Computed values

- hydroxyl-covered monoclinic HfO2(-111) with OH densities of 2.3 nm⁻² (terminal) and 2.3 nm⁻² (bridging), surface Hf atom (bonded to 6 O and H; 1.6 Å below the adsorbate-free surface's top heavy atom; one of 2 alike) beside intact adsorbed SiH3(NiPr2), areal coverage of 0.76 per square nanometer: r2SCAN ΔSCF on r2SCAN+rVV10 geometries (remark: its lab check passed, but had no case like this; less sure for a transition metal in a compound) hafnium 4f7/2 core-electron binding energy shift (ΔCEBE) from the same level in the substrate 0.05 eV, Hf 4f7/2 initial-state shift vs. the substrate line 0.04 eV, final-state term of ΔEB(Hf 4f7/2) relative to the substrate peak 0.01 eV